Calculated properties

polar Pca2₁ HfO2 containing Ba on 6.25% of cation sites together with compensating O-site vacancies on 3.12% of O sites ((111) film at +2% biaxial strain, one quasi-random Hf30Ba2O62 cell) was studied in r2SCAN+rVV10, where its average Bader charge per Ba atom equals 1.54 e, its average Bader charge per Hf atom equals 2.72 e and its average Bader charge per O atom equals -1.37 e.